Q: What does optB86b-vdW on r2SCAN geometries give for dissolved Zn in Re [P63/mmc] (remark: the same calculation in r2SCAN missed its lab check on differences between solutes)?
A: The equilibrium vacancy-mechanism diffusion activation energy Q, measured from its lowest-energy site is 4.91 eV.

Q: What does r2SCAN+rVV10 give for the band of the antisymmetric Hf-O stretch of O bonded to three Hf (mixed with the skeletal bend at Hf bonded to two Cl and four O; Hf-O stretch of O bonded to two Hf; one mode per cell) at the reacting site after the step O-H* + O-HfCl3* → (O)2HfCl2* + HCl (earlier: HfCl4 binds at O-H and loses Cl as HCl) on amorphous HfO2 with 6.7 OH/nm² (cell area 1.2 nm²) (remark: not checked against measurements; one small patch, and a learned potential made the glass; the product may have lower forms)?
A: The infrared intensity per cell for polarization perpendicular to the surface is 0.2 km/mol.

Q: What does HSE06 ΔSCF on r2SCAN+rVV10 geometries give for a C atom (bonded to 2 H and 2 C; C-C 1.52 to 1.53 Å) of intact adsorbed BuPO3H2 on amorphous SiO2 with a surface fluorine density of 4.1 nm⁻² (coverage 0.69 × 10¹⁴ cm⁻²) (remark: not checked against measurements; one small patch, and a learned potential made the glass; the surface is metastable, as it has a lower form)?
A: The core-level C 1s binding-energy shift (relative to C bonded to 2 H and 2 C in gaseous BuPO3H2, 1.52 and 1.53 Å from its heavy neighbours) is 0.52 eV.

Task: estimate the DD-PBE0 on HSE06 geometries result for Cu on Zn's site next to Na on Zn's site in wurtzite ZnO [P63mc] (charge -1, spin 1/2, about Cs symmetry, nucleus: O with 3 Zn at 1.95 to 1.97 Å and 1 Cu at 2.00 Å, 2.0 Å from the atom with the most spin, mean of 2 alike).
Answer: ¹⁷O isotropic hyperfine coupling constant -18.4 MHz, ¹⁷O anisotropic hfi parameter (A∥ − a)/2 -7.97 MHz, oxygen-17 quadrupole coupling constant (QCC) -0.51 MHz and N↑ − N↓ in the atom's Voronoi cell 0.041 electrons

Q: What does rev-vdW-DF2 give for an ordered monolayer of the alcohol C4H10O (R-OH → RO* + ½ H2, R = butyl) on bare Ir(111) (3.93 molecules per nm², 1 per cell) (remark: not checked against measurements; a thicker slab probably binds a little more strongly)?
A: The per-molecule reaction energy ΔE_r (from the uncoated surface and gaseous reactant, ΔE_r < 0 favorable) is -0.30 eV and the area-normalized reaction energy with respect to the uncoated substrate and the vapor (negative values favorable) is -1.2 eV/nm².

Q: What does ωB97M-V//ωB97X-D3(BJ) give for the gas-phase dissociation RhCp(NCMe) → Rh(NCMe) + Cp (NCMe: acetonitrile) (remark: not checked against measurements)?
A: The bond dissociation energy D_0 is 3.35 eV.

Q: What does r²SCAN give for (11-20) cleavage of Sc [P63/mmc] (remark: this method missed its lab check; a lower, probably false magnetic state was set aside; leaves out plastic flow and lattice trapping)?
A: The Griffith K_Ic for the least tough crack-front direction is 0.458 MPa m^0.5 and the Griffith fracture toughness K_Ic (max. over crack front orientations) is 0.463 MPa m^0.5.

Task: estimate the G0W0@ωB97X-D3(BJ)//ωB97X-D3(BJ) result for gaseous InBr3(NHMe2) (name: tribromo(dimethylamine)indium) (remark: not checked against measurements).
Answer: binding energy of occupied level 8, counted from the highest, with levels of like energy grouped 14.8 eV, binding energy of occupied level 9, counted from the highest, with levels of like energy grouped 15.4 eV, binding energy of occupied level 10, counted from the highest, with levels of like energy grouped 16.7 eV, binding energy of occupied level 11, counted from the highest, with levels of like energy grouped 17.4 eV, binding energy of occupied level 12, counted from the highest, with levels of like energy grouped 18.5 eV and binding energy of occupied level 13, counted from the highest, with levels of like energy grouped 22.6 eV

Q: What does r²SCAN give for an O atom (bonded to 3 In and 1 Ga; 3.77 Å from the defect) at an O vacancy (charge 0; the missing O was bonded to 3 In and 1 Ga; nearest metals In at 2.0 Å, In at 2.1 Å, In at 2.1 Å, Ga at 2.3 Å and Ga at 4.0 Å) in amorphous indium gallium oxide with an atomic In:Ga ratio of 2:1 (remark: such values missed their lab check; a learned potential made the glass; it may ionize in a larger cell)?
A: The ¹⁷O QCC (C_Q) is 2.72 MHz and the electric-field-gradient (EFG) asymmetry η is 0.69.

Task: estimate the r2SCAN molecular dynamics result for one impact of a neutral 50 eV Ar atom on Si(100)-(2×1) surface with all dimers doubly occupied by Br (one per dimer atom) (incidence normal to the surface, impact site 0.1 Å from the uppermost Si atom, passing 0.77 Å from Br sitting 2.1 Å above the top and 0.10 Å from Si sitting at the top, target at 0 K) (remark: one trajectory, not a mean).
Answer: final KE of the retained atoms (t = 531 fs) 7.35 eV, potential energy change at the end of the simulation (531 fs) 21.19 eV and dissipated energy E_diss from damping that mimics the surrounding solid (end of run, 531 fs) 14.30 eV

Task: estimate the DD-PBE0 result for self-trapped holes (a peroxide at charge +2) in amorphous Ga-Zn oxide (Ga:Zn = 2:1) (on atoms up to a few Å from a valence-band-edge O atom initially bound to Ga at 1.82 Å and to Zn at 1.85 and 1.91 Å, Fermi energy at the conduction band edge, with respect to the perfect film) (remark: a learned potential made the glass; not checked against measurements, and a related check on crystals missed; one site in one model).
Answer: formation energy in charge state +2 5.93 eV

Task: estimate the HSE06 result for zirconium-site calcium complexed with oxygen-site nitrogen in m-ZrO2 (most stable configuration of each charge state) (remark: the supercell may bias an open shell's anisotropy; not checked against measurements).
Answer: minimum eigenvalue of the elastic dipole tensor P(q = +1), electron chemical potential at the VBM (positive for a defect that expands the host) 9.6 eV, intermediate principal double-force moment of the defect (elastic dipole, positive = expansive), charge +1, Fermi level at the top of the valence band 12.4 eV and maximum eigenvalue of the elastic dipole tensor P_ij for q = +1 and E_F = E_VBM (positive = expansive) 17.8 eV

Task: estimate the ωB97M-V/C-PCM//B3LYP-D4 result for cleavage of the Si–O bond in Si(OH)3-OH by OH⁻ in aqueous solution (4 extra explicit H2O, [etchant] = 1 M, associative pathway) (remark: this method missed its lab check; the change with temperature is unreliable).
Answer: per-bond log10 TST rate (rate in s⁻¹) for 1 M etchant at T = 80 °C 5.5

Task: estimate the r2SCAN+rVV10//rev-vdW-DF2 result for the conversion of surface-bound Al(CH3)3 and WBr5 into surface-bound Al(CH3)3Br and WBr4 on W(110) (remark: this method puts whole depositions too far uphill; a bond is so stretched that an adsorbate may be little more than its pieces).
Answer: Δ_rE for separately adsorbed species -1.23 eV

Task: estimate the DD-PBE0 on HSE06 geometries result for hafnium-site scandium complexed with hafnium-site tungsten in HfZrO4 [Pc] (polar orthorhombic phase, Hf and Zr in alternate (001) planes, charge 0, spin 1/2, about C1 symmetry, nucleus: Sc with 7 O at 2.06 to 2.49 Å, part of the defect, 3.57 Å from the atom with the most spin).
Answer: N↑ − N↓ in the atom's Voronoi cell 0.001 electrons

Task: estimate the PBE0-D3(BJ)/SMD//B3LYP-D4 result for the splitting of the Ti–N bond of TiF3-NHTi(OH)3 (a molecular model of the oxidised surface of titanium nitride) on reaction with HF in water (microsolvated by 3 extra waters, 1 mol/L etchant, metal binds the entering ligand first) (remark: this method missed its lab check; includes the metal's uptake of water; the metal may hold too few waters; forms with a further bridge, which can be much lower, were left out).
Answer: Gibbs energy change ΔG for forming the prereaction complex from the separated reactants at 25 °C -57.2 kJ mol⁻¹, ΔG‡(TS1) vs. separated reactants (Ti–F formation + H transfer, 25 °C) -34.5 kJ mol⁻¹, free energy at 25 °C of the intermediate with the bond unbroken and a new non-aqua ligand on the metal centre, relative to the isolated reactants -93.5 kJ mol⁻¹, Gibbs free energy of TS2 (Ti–N bond cleavage) relative to the separated reactants at 25 °C -55.2 kJ mol⁻¹ and G_rel of the product complex (25 °C, reference: infinitely separated reactants) -143.6 kJ mol⁻¹

Q: What does HSE06 on r2SCAN geometries give for an O atom (bonded to 2 Ga and 1 Zn at 1.87 to 1.99 Å) (the higher in coupling of 2 such) in amorphous Ga-Zn oxide (Ga:Zn = 5:1) (defect-free, quenched sample 7) (remark: such values missed their lab check; a learned potential made the glass)?
A: The ¹⁷O QCC (C_Q) is 5.65 MHz.

Task: estimate the LAK with a full core hole on r2SCAN geometries result for an O atom (of a hydroxyl; neighbours In at 2.24 Å (which has 6 O), In at 2.28 Å (6 O), In at 2.34 Å (6 O); H at 0.996 Å; 1.0 Å from the defect) at interstitial H (charge +1; as a hydroxyl; nearest metals Zn at 2.4 Å, In at 2.5 Å, In at 2.6 Å, In at 2.7 Å and In at 3.0 Å) in amorphous In-Ga-Zn-O (In:Ga:Zn = 5:1:6) (remark: such values missed their lab check; a learned potential made the glass; the structure isn't a minimum in HSE06).
Answer: O K-edge onset energy relative to that of the same atom in the defect-free cell 1.96 eV and O K-edge absorption centroid shift relative to the same atom without the defect 1.26 eV

Q: What does optB86b-vdW on r2SCAN geometries give for rhodium hopping between interstitial positions in NbN [P-6m2] (remark: not checked against measurements)?
A: The activation energy for migration within the (001) plane is 2.09 eV, the migration energy for three-dimensional diffusion is 2.85 eV and the formation energy of the highest transition state for Rh migration, referenced to bulk Rh is 12.03 eV.

Task: estimate the r2SCAN+rVV10//rev-vdW-DF2 result for solid W(C9H14N2)(CO)5 (C9H14N2 has SMILES C=CCN1[C-]=[N+](CC=C)CC1) (molecular crystal, space group P21/c, Z = 4 in the primitive cell) (remark: the same calculation in rev-vdW-DF2 missed its lab check on differences between like compounds).
Answer: ΔE_sub (static, no vibrations) 140.8 kJ mol⁻¹ and Δ_subH at 298 K 135.6 kJ mol⁻¹

Q: What does PBEsol give for the Ruddlesden-Popper phase Ca5Hf4O13 (stress-free crystal, space group 36 (Cmc21), undistorted RP cell directions, a no longer than b) (remark: not checked against measurements)?
A: The average M–X–M angle between connected octahedra is 146.1 ° and the maximum absolute deviation of the lattice angles α, β, γ from 90° is 1.8 °.

Q: What does r2SCAN+rVV10 give for a single Mn adatom on Au(111) under 1.5% of biaxial tension (remark: this method missed its lab check on metal adatoms)?
A: The energy of adsorption from the free atom (negative for stable adsorption) is -2.930 eV.

Q: What does harmonic transition-state theory on r2SCAN+rVV10//rev-vdW-DF2 give for SiHCl3(ads) → SiCl3(ads) + H(ads) on Si-terminated CoSi2(111), CH2CHCH2-precovered at 6.3 nm⁻² (surface cell area 1.12 nm²) (remark: the same calculation in rev-vdW-DF2 missed its lab check on clean surfaces' barriers; the barrier may be too high, as the path starts above the reactants' lowest state; the surface itself rearranges; the layer rearranges into a higher form than its reference, and a lower one may exist; the search may have missed a lower arrangement of the layer; the barrier may be too low, as DFT didn't follow the whole path; may be too fast, as any rise to the separated fragments isn't counted)?
A: The log₁₀ of the reaction probability per gas-surface collision at 300 °C, without blocking by the layer is -19.8.

Task: estimate the r2SCAN molecular dynamics result for a lattice As atom given an initial recoil energy in AlAs [F-43m] (primary knock-on atom with 4 bonds to Al, directed along [-0.2 -1 -0.57], 29° from head-on with a bonded neighbor, aimed 1.2 Å wide of the Al atom 2.1 Å ahead, 144-atom system at 0 K) (remark: not checked against measurements).
Answer: excess energy of the relaxed damaged cell over the undamaged cell following a recoil of 29.7 eV 11.26 eV

Q: What does r2SCAN+rVV10 on rev-vdW-DF2 geometries give for an ordered monolayer of the thiol C4H10S (R-SH → RS* + ½ H2, R = butyl) on bare Cu(110) substrate (3.72 × 10¹⁴ molecules/cm², 1 per cell) (remark: not checked against measurements; without the metal adatoms that real thiolates bind; a thicker slab binds a little more weakly)?
A: The per-molecule reaction energy ΔE_r (from the uncoated surface and gaseous reactant, ΔE_r < 0 favorable) is -1.94 eV.

Q: What does rev-vdW-DF2 give for Sn substituted for one Si atom in the top plane of the Si-terminated hexagonal MoSi2(10-11) surface (remark: this method missed its lab check on pure metals)?
A: The energy to substitute tin for silicon, with solid α-tin and solid silicon as reservoirs is -0.45 eV and the solute segregation energy (zero at the corresponding site 4.5 Å deep, negative where this site is more stable) is -2.43 eV.

Task: estimate the r2SCAN ΔSCF result for an In atom (neighbours O at 2.11, 2.11, 2.12, 2.18 and 2.19 Å; nearest metal In at 3.24 Å; 2.35 Å from the defect) at an O vacancy (charge +2; the missing O was bonded to 3 In; nearest metals In at 2.2 Å, In at 2.3 Å, In at 2.4 Å, In at 3.1 Å and In at 3.2 Å) in a-In2O3 (remark: not checked against measurements; a learned potential made the glass; without the cell's charged background, about 0.2 eV higher per unit of positive charge).
Answer: In 3d core-level shift (CLS) from the mean In binding energy in the pristine film 0.35 eV

Task: estimate the DD-PBE0 on HSE06 geometries result for oxygen-site fluorine complexed with oxygen-site fluorine in α-Al2O3 [R-3c] (charge -1, spin 1/2, about C1 symmetry, nucleus: O with 4 Al at 1.80 to 2.06 Å, 2.97 Å from the atom with the most spin) (remark: this charge is never the stable one; the sign means little, as η is near 1).
Answer: oxygen-17 quadrupole coupling constant (QCC) 2.34 MHz

Task: estimate the r2SCAN+rVV10//rev-vdW-DF2 result for an adlayer of vtms on Al/Cu-terminated θ-CuAl2(101) (1.41 nm² cell, vtms: vinyltrimethylsilane, SiC5H12) (remark: not checked against measurements).
Answer: adsorption energy per adsorbate averaged over the adlayer, 0.7 per square nanometre, negative if bound -1.03 eV, adsorption energy per adsorbate averaged over the adlayer, 1.4 per square nanometre, negative if bound -1.03 eV, adsorption energy per adsorbate averaged over the adlayer, 2.1 per square nanometre, negative if bound -1.06 eV and adsorption energy per adsorbate averaged over the adlayer, 2.8 per square nanometre, negative if bound -1.03 eV

Q: What does PBEsol + harmonic transition-state theory on rescaled r2SCAN geometries and vibrations give for an extra O atom in amorphous TaC (mean over cells, no tunneling) (remark: not checked against measurements; the glass itself settled at a site, which makes this unsure; a most stable site has a host atom moved to another place, and a lower one may have been missed; a site's energy may be too low, if the glass itself settled; for H in metallic glasses such barriers are mostly above the measured ones; a learned potential made the glass; may be off by several orders of magnitude)?
A: The log10 of the diffusion coefficient in m²/s at 25 °C is -66.5, the log10 of the diffusion coefficient in m²/s at 100 °C is -54.5 and the log10 of the diffusion coefficient in m²/s at 400 °C is -33.2.

Task: estimate the ωB97X-D3(BJ) result for the activated complex through which SiBr4 and BCl3 exchange ligands in the gas phase to form SiBr3Cl and BBrCl2 (singlet PES).
Answer: bond-forming B···Br distance 2.09 Å and Mayer's bond order for the nascent boron-bromine bond 0.85

Q: What does RPBE-D3(0) on r2SCAN+rVV10 geometries give for free-standing graphene with a Stone-Wales defect and one N atom (TS geometry for crossing the membrane) (remark: bonds of the sheet break open)?
A: The net spin moment is 0.98 μ_B.